DFT results

Q: What does r2SCAN give for orthorhombic Zn₃NiCe₂ [Pmm2]?
A: The net magnetization is 0.26 Bohr magnetons per atom.

Task: estimate the r2SCAN result for tetragonal ordered Hf₀.₅Ti₀.₅Fe₂Al [P4/mmm] (1 + 1 superlattice).
Answer: net magnetization 0.24 Bohr magnetons per atom

Q: What does AM05 give for monoclinic Ni₂Pd₂Fe₆CoMn [Pm] (1 + 1 superlattice) (remark: doubtful)?
A: The net magnetization is 1.32 Bohr magnetons per atom.

Task: estimate the OFR2 result for orthorhombic CuSrBaO₃ [Pmmm] (1 + 1 superlattice) (remark: doubtful).
Answer: net magnetization 0.04 Bohr magnetons per atom

Task: estimate the HSE06 result for tetragonal ordered MnAl₀.₅In₀.₅ [P4/mmm].
Answer: net magnetization 1.79 Bohr magnetons per atom

Task: estimate the LAK result for trigonal ordered CrCoSi₀.₅Ge₀.₅ [P3̄m1] (4 + 4 superlattice).
Answer: net magnetization 1.08 Bohr magnetons per atom

Q: What does r²SCAN+rVV10 give for an ultrathin sheet of Ga₂Mn₂Se₅ (two layers, parallel, Se over a deeper Se)?
A: The net magnetization is 1.11 Bohr magnetons per atom.

Task: estimate the SOGGA result for tetragonal Co₄Pt [I4/m].
Answer: net magnetization 1.40 Bohr magnetons per atom